Calculated properties

r²SCAN+rVV10 gives the reaction La-O + HF → La-F + H-O of one molecule with one La-O bond in amorphous La2Hf2O7 (at one 2.28 Å bond picked for a low product, with the attacked La bonded to 7 O, and the leaving O to 3 La at angles of 91° and 147° to the bond, in the product) (remark: a learned potential made the glass; other bonds change too; the molecule falls apart with no barrier) a net Bader charge of the lanthanum atom under attack of 2.17 e, a QTAIM charge of the leaving O atom of -1.33 e, a Bader charge on the F atom of the molecule of -0.82 e and a q_Bader(transferred H) of 0.57 e.
r²SCAN+rVV10 gives the reaction La-O + H2 → La-H + H-O of one molecule with one La-O bond in La2O3 with an amorphous structure (before the molecule approaches the La of one LaO7 unit, at a typical 2.41 Å bond whose leaving O is shared by 3 La at 104° and 122° to it) (remark: a learned potential made the glass) a net Bader charge of the lanthanum atom under attack of 2.09 e and a QTAIM charge of the leaving O atom of -1.36 e.
r²SCAN+rVV10 gives the reaction La-O + H2 → La-H + H-O of one molecule with one La-O bond in amorphous La2Si2O7 (at one 2.53 Å bond picked as typical, with the attacked La bonded to 8 O, and the leaving O to 4 La at angles of 93°, 103° and 111° to the bond, in the product) (remark: a learned potential made the glass; other bonds change too) a net Bader charge of the lanthanum atom under attack of 2.18 e, a QTAIM charge of the leaving O atom of -1.38 e, a QTAIM charge of the molecule's attacking H atom of -0.59 e and a q_Bader(transferred H) of 0.64 e.